| formula | symmetry | case | method | remark | result |
|---|---|---|---|---|---|
| langasite-type ZrGa₅La₃O₁₄ | - | electron carriers | HSE06 + spin-orbit coupling | - | S (300 K, doping 1e+18 cm⁻³) -386 μV K⁻¹; S (300 K, doping 1e+19 cm⁻³) -197 μV K⁻¹; S (300 K, doping 1e+20 cm⁻³) -61 μV K⁻¹ |
| Ca-Rh-In compound CaRhIn₄ | Pmma | - | r2SCAN + spin-orbit coupling | The undoped crystal's own electrons and holes change the coefficient by 10 μV/K or more up to 10²¹ per cm³ at 300 K, up to 10²¹ at 600 K and up to 10²¹ at 900 K, and the second set's often at heavier doping and lower temperature too. Those values, of which some even have their sign reversed, hang on the overlap, and on giving electrons and holes the same relaxation time. HSE06 gives these bands no gap | 300 K thermoelectric power (TEP) without doping 0 μV K⁻¹; 600 K thermoelectric power (TEP) without doping 1 μV K⁻¹; 900 K thermoelectric power (TEP) without doping 3 μV K⁻¹ |